DFT results

* tetragonal IrPdTa$_{6}$ (I4/mmm): PET-OMat-S (machine-learned potential) minimum optical phonon frequency ω$_{min}$ at the Γ point (imaginary modes negative) -27.52 cm^-1
* CoCuTi2 (Imm2), on the lattice of CoCuAl2: HSE minimum optical phonon frequency ω$_{min}$ at the Γ point (imaginary modes negative) 168.0 cm^-1